DFT results

Crystal & Space group & Theory & Average effective mass of holes [m0] \\
\hline
LiFeSe$_2$ & I$\bar{4}$2d & r2SCAN+rVV10, averaged at 300 K & 1.03 \\